Calculated properties

| Compound | Symmetry | System | Theory | Remark | Result | experiment |
|---|---|---|---|---|---|---|
| MgCd2Se3 | Cmc21, #36 | - | GGA-PBEsol | - | heat of formation -0.78 eV per atom | - |
| LuAlBr4Cl2 | C2, #5 | - | r2SCAN0 | doubtful: it includes the strain energy of another functional's geometry | LuAlCl6–LuAlBr6 mixing energy (C2 endmembers as reference) 1.478 meV per atom | - |
| Hf3TiCN3 | Pm-3m, #221 | - | HSE | - | volume per atom 11.3 Å^3/atom | - |
| rhombohedral BaTiO3 | R3m | +1.5% uniaxial strain along [11-20] | r²SCAN | - | c-axis lattice parameter 6.972 Å; crystallographic density Dx 5.917 g cm⁻³; average nearest-neighbor distance ⟨dNN⟩ 2.070 Å; shortest Ti nearest-neighbour distance 1.867 Å; largest Ti–ligand distance in the first coordination shell 2.205 Å; avg. transverse strain εT -0.357 % | unstrained BaTiO3 (P4mm): density 6.02 g/cm³ (300 K); unstrained BaTiO3 (rhombohedral, R3m): a = 5.656, c = 6.951 Å (hexagonal axes) |